We ran r²SCAN on the (001) facet of GaKP2 (P2_12_12_1) and found that its γ_surf is 0.2 J/m^2.

When PbCu2S3 (Cc) is calculated with HSE06, the formation energy is -0.3 eV/atom.

When VBiO5 (C2/c) is calculated with r2SCAN+U, the density is 5.14 g/cc and the formation energy with respect to competing phases is 178 meV/atom.

We ran r²SCAN on Al5Co4Si (P3m1) (remark: the magnetic order is undecided) and found that its largest local moment is 0.39 Bohr magnetons, its spontaneous magnetization is 0.10 T, its magnitude of the spin polarization at the Fermi level is 24 % and its min(E_non-FM) − E_FM is 2 meV per magnetic atom.

When the (0001) facet of Ti6LaN9 (P-31m) is calculated with r²SCAN, the γ_surf is 1.1 J/m^2.

When TiLu2O5 (Cmcm) is calculated with r2SCAN+rVV10, the mean atomic volume is 14 A^3/atom.

We ran r2SCAN+U+rVV10 on Fe2Ba3O5Br2 (I2_13) and found that its shear modulus μ is 23 GPa and its Young's modulus is 62 GPa.

When Pd2CsTe3 (R-3m) is calculated with r2SCAN+rVV10, the formation energy is -0.6 eV/atom.